FeCaSi2 (No. 11) by r2SCAN → ρ × λ (worst axis) 54.2 ×10⁻¹⁶ Ω m²
Al5Ba5Si (No. 187) by r2SCAN → ρ × λ (worst axis) 63.8 ×10⁻¹⁶ Ω m²
Au5Mn (No. 123) by r2SCAN → ρ × λ (worst axis) 10.6 ×10⁻¹⁶ Ω m², spin polarization P of the electric current 28 %
InAu4Ag4 (No. 139) by r2SCAN → ρ × λ (worst axis) 11.8 ×10⁻¹⁶ Ω m²